Simulation summary

| crystal | space group | case | functional | result |
|---|---|---|---|---|
| HfZrSi2 | P21/c | (010) surface, 13.8 Å film | PBE | DOS near EF (about ±0.2 eV) 0.472 states/eV per atom |
| rock-salt lithium chloride | #225 | - | PBE | maximum zone-centre phonon frequency ω_max of the modelled cell 210.4 cm-1 |
| ordered In1.5Ga0.5O3 | #146 | - | HSE06@PBE | theoretical bandgap energy 2.91 eV |
| ilmenite-type lithium tantalate | - | (0001) slab, 9.7 Å film | PBE | conduction band minimum below the vacuum level 2.17 eV |
| CaMgCo4S8 | F-43m | - | PET-OMat-S (machine-learned potential) | mean atomic volume 17.7 Å^3/atom |
| LaLuO3 (lanthanum lutetium oxide) | #156 | (11-20) slab, 3.7 Å film | PBEsol | VBM depth below vacuum 4.54 eV |
| Cu15Al4 | #123 | Li-for-Cu substitution (Li_{Cu}) (site 5 of 6), 6.67% Li | PBE | DOS near EF (about ±0.4 eV) 0.313 states/eV per atom |
| GaTe (gallium telluride) | - | sheet | PBE | theoretical bandgap energy 1.46 eV |
| γ-copper(I) bromide | - | (110) slab, 6.1 Å film | revPBE | VBM depth below vacuum 4.61 eV |
| Zn4TiSiO8 | #216 | - | rigid-ion Morse (force field) | Hill-averaged shear modulus GH 84.66 GPa; VRH Young's modulus 218.8 GPa; C11 252.8 GPa; C12 136.8 GPa; C44 109.1 GPa; maximum zone-centre phonon frequency ω_max of the modelled cell 880.9 cm-1 |
| ScCu2InO4 | #164 | - | LDA | mean atomic volume 12.7 Å^3/atom |
| tetragonal zircon BiVO4 | I41/amd | (110) surface, 10.3 Å film | PET-MAD-S 1.6 (machine-learned potential) | surface energy γ 0.57 J/m^2 |